## Cd2SeTe (space group P-4m2)
LDA results
calculated smallest valence-to-conduction band gap at the same k-point: 0.255 eV

## cubic perovskite caesium lead triiodide
PET-OMAD-S+D3(BJ) (machine-learned potential) results
bulk elastic modulus: 17 GPa
experimental value: CsPbI3 (orthorhombic Pnma): bulk modulus = 27.7 GPa (298 K, synchrotron XRD)

## monoclinic CoRu (space group Pm)
PBEsol results
smallest separation between any ruthenium atom and another atom: 2.512 Å

## BaFCl (space group P4/nmm), +0.75% biaxial strain in the (001) plane
MACE-MPA-0+D3(BJ) (machine-learned potential) results
energy difference ΔE with respect to the unstrained lattice: 0.483 meV per atom
direction-averaged in-plane stress σ$_{ip}$ (positive for tension): 0.429 GPa

## LaLuO3 (space group P3m1), +1% uniaxial strain along [0001]
SevenNet-l3i5 (machine-learned potential) results
energy difference ΔE with respect to the unstrained lattice: 0.481 meV per atom
σ (uniaxial, tension positive): 1.043 GPa

## WSiC2 (space group Pm), +1% uniaxial strain along [010]
SevenNet-l3i5 (machine-learned potential) results
volume: 11.7 Å^3/atom

## tetragonal ordered SrZr$_{0.5}$Ti$_{0.5}$O$_3$ (space group I4/m)
r2SCAN results
remark: doubtful: it includes the strain energy of another functional's geometry
formation energy: -3.55 eV per atom

## rhombohedral Au$_3$PS$_3$ (space group R3c)
PBEsol results
volume: 20.5 Å^3/atom